| Compound | Space group | System | Theory | Remark | Result |
|---|---|---|---|---|---|
| GaN(101̄0) with one OH on each surface Ga atom and one H on each surface N atom | - | Cl atom (bonded to Ga of the surface; accepting an H bond from O) of reacted SiMe3Cl (split into C3H10OSi (with OH from the slab, with no bond to the surface) and Cl (on Ga)), adsorbed at a surface density of 1.01 × 10¹⁴ per cm² | HSE06 ΔSCF on r2SCAN+rVV10 geometries | its lab check passed, but had no case like this; other products may be lower | core-level Cl 2p3/2 binding energy (from the vacuum level of the adsorbate-free surface, calibrated to one measured line) 203.94 eV |
| dissociation of adsorbed H₂O₂ into 2 adsorbed OH on Rh(111) at a Cp precoverage of 1.9 nm⁻² | - | simulation cell of 1.57 nm² in the surface plane | harmonic transition-state theory on r2SCAN+rVV10//rev-vdW-DF2 | the same calculation in rev-vdW-DF2 missed its lab check on clean surfaces' barriers; the slab's lower magnetic state isn't used | log10 of the forward rate constant in s⁻¹ (200 °C) 12.4; log10 of the forward rate constant in s⁻¹ (300 °C) 12.5; log10 of the forward rate constant in s⁻¹ (400 °C) 12.6; log10 of the backward rate constant in s⁻¹ (300 °C, per site at unit coverages) -13.5 |
| Mn monomer at an A step (square microfacet) on Ir(111) | - | - | r2SCAN+rVV10 | this method missed its lab check on barriers | hopping barrier on the upper terrace 0.170 eV; hopping barrier along the step's foot 0.576 eV; barrier for descending the step by a hop, from its upper edge 0.265 eV; Ehrlich-Schwoebel barrier by a hop (descent saddle less terrace saddle) 0.202 eV |
| O₂Si | P3₁21, #152 | (011̄1) slab, α-quartz, 16.7 Å slab, stepped surface, 7.31 × 9.83 Å surface cell at 110°, on one of the two faces, Si atom 1.15 Å below the topmost atom | r²SCAN | the slab may have begun to change phase, so it may depend on the thickness; the clean faces are a reconstruction, which may need heat to form; may depend on the slab's thickness; the indices depend on the axes' setting, which may be turned 180° about c from the usual one | Bader charge 3.23 e; shortest Si-O distance 1.602 Å |
| Ta2C | P-3m1 | Y on Ta's site | optB86b-vdW on r2SCAN geometries | not checked against measurements | solution energy (against bulk Y and bulk Ta) 1.92 eV |
| HI adsorbate on Al/Cu-terminated θ-phase CuAl₂(101) | - | - | detailed balance with unit sticking on optB88-vdW//rev-vdW-DF2 | the same calculation in rev-vdW-DF2 missed its lab check on binding energies; some starts fell apart, so it may be short-lived | log10 of the desorption rate constant in s⁻¹ (200 °C) 11.2; log10 of the desorption rate constant in s⁻¹ (300 °C) 11.7; log10 of the desorption rate constant in s⁻¹ (400 °C) 12.0 |
| gaseous SeH(SiMe3) | - | name: hydrido(trimethylsilyl)selenium | binary-encounter-Bethe (BEB) theory on G0W0 levels//ωB97X-D3(BJ) | not checked against measurements | total electron-impact ionization cross section at 70 eV 18.1 Å²; total electron-impact ionization cross section at 100 eV 17.1 Å²; total electron-impact ionization cross section at 200 eV 12.9 Å²; total electron-impact ionization cross section at 500 eV 7.28 Å²; total electron-impact ionization cross section at 1000 eV 4.34 Å² |
| GaInO₄Zn | R3m, #160 | Au on the In site, ordered structural model, uncharged defects at 1 × 10²⁶ m⁻³, orientation-averaged | PBEsol (partly with r2SCAN force constants) + T-matrix and Boltzmann transport | the same calculation in r2SCAN missed its lab check; the real, disordered material conducts heat much less well; probably a little high, from the phonon mesh | reduction of the lattice thermal conductivity at 300 K 15 %; added thermal resistivity at 300 K 7.7 m K/kW |
| F-covered monoclinic ZrO₂(1̄11), 18.0 F atoms/nm² | - | ligand transfer F* + NbCl5 → Cl* + NbFCl4, which hands Cl to a top Zr atom (originally bonded to 5 F and 3 O), lateral cell area of 1.33 nm² | transition-state theory on ωB97M-V//r2SCAN+rVV10 | r2SCAN+rVV10 missed its lab check on barriers; a higher saddle may lie on the way; the products lie above the transition state; the starting site has a lower form; the surface is metastable, as it has a lower form | log10 of the rate of crossing the barrier in s⁻¹ (from the gas at 1 Torr, per free site, 150 °C) 3.6; log10 of the rate of crossing the barrier in s⁻¹ (from the gas at 1 Torr, per free site, 250 °C) 2.8; log10 of the rate of crossing the barrier in s⁻¹ (from the gas at 1 Torr, per free site, 350 °C) 2.3; log10 of the rate constant of crossing the barrier in s⁻¹ (from the adsorbed state, 150 °C) 6.4; log10 of the rate constant of crossing the barrier in s⁻¹ (from the adsorbed state, 250 °C) 7.4; log10 of the rate constant of crossing the barrier in s⁻¹ (from the adsorbed state, 350 °C) 8.2 |
| extra Y atom in amorphous SiOₓ with x = 1.5 | - | q = +2, midgap Fermi level, mean over the most stable site in each supercell | r2SCAN+rVV10 on r2SCAN geometries | not checked against measurements; the glass is a bond-switching model; the glass settled further in some cells; charge or spin leaves the guest in some cells | solution energy (against bulk Y) 1.04 eV; solution energy (against a free Y atom) -3.29 eV |
| N₂OSi₂ | Cmc2₁, #36 | Sc on the Si site, net charge -1 e | r²SCAN | such values missed their lab check; the frozen core may make Si's shifts 10 to 20% too large | initial-state Si 2p binding-energy shift from the perfect crystal (one atom 3.0 Å from the defect's centre, the lower in value of 2 sorts there) -0.99 eV; initial-state Si 2p binding-energy shift from the perfect crystal (one atom 3.0 Å from the defect's centre, the higher in value of 2 sorts there) -0.90 eV; initial-state Si 2p binding-energy shift from the perfect crystal (mean over 2 atoms 3.1 Å from the defect's centre, the lower in value of 2 sorts there) -0.96 eV; initial-state Si 2p binding-energy shift from the perfect crystal (one atom 3.1 Å from the defect's centre, the higher in value of 2 sorts there) -0.90 eV; initial-state Si 2p binding-energy shift from the perfect crystal (one atom 3.2 Å from the defect's centre) -1.08 eV; initial-state Si 2p binding-energy shift from the perfect crystal (one atom 3.3 Å from the defect's centre) -0.90 eV |
| amorphous Ga-Zn-O with Ga:Zn = 2:1 | - | O atom (bonded to 2 Ga and 1 Zn at 1.83 to 2.05 Å), defect-free, melt-quenched sample 8 | r²SCAN | such values missed their lab check; a learned potential made the glass; the sign means little, as η is near 1 | quadrupole coupling C_Q of ¹⁷O 4.75 MHz; field-gradient asymmetry η 0.97 |
| interstitial H near the interface of amorphous La2O3 on amorphous SiO2 | - | 5.5 Å into the amorphous La2O3 from interface 1, bonded to 1 La + 1 O at charge +2, bonded to 4 La at charge -1 | HISS | one site in one model; includes a wider rearrangement of the stack; the H stays a proton, with its electrons on the stack's own atoms; not converged with the cell's size; its depth differs with its charge; the same calculation in HSE06 missed its lab check | effective correlation energy U (charge +1) 4.53 eV; effective correlation energy U (charge 0) -2.44 eV |
| CdMg₃Te₄ | P4̄3m, #215 | Ge on the Te site, alloy with an ordered atomic arrangement | DD-RSH-CAM | spin-orbit coupling matters here, and is left out | transition level above valence band (+4/+2) 0.64 eV; transition level below conduction band (+4/+2) 2.71 eV; transition level above valence band (0/-1) 1.80 eV; transition level below conduction band (0/-1) 1.55 eV; transition level above valence band (-1/-2) 2.56 eV; transition level below conduction band (-1/-2) 0.80 eV |
| α-AlF₃ (011̄2) surface with one additional AlF₃ unit on it | - | ligand transfer F* + Sn(acac)2 → acac* + SnF(acac), which hands acac to the added Al atom (originally bonded to 5 F), lateral cell area of 1.92 nm² | r2SCAN+rVV10 | not checked against measurements; the product has a lower form | reaction energy (from the most strongly bound state found to the separated products) 2.75 eV |
| reaction 8 HfN(s) + Hf(N(CH3)2)4(g) → 3 Hf3N4(s) + 2 C(s) + 6 CH4(g) | - | - | rev-vdW-DF2 | this method missed its lab check, putting depositions too far uphill | electronic reaction energy -6.84 eV; reaction free energy with each gas at 1 bar (200 °C) -9.88 eV; reaction free energy with each gas at 1 bar (300 °C) -10.42 eV; reaction free energy with each gas at 1 bar (400 °C) -10.93 eV |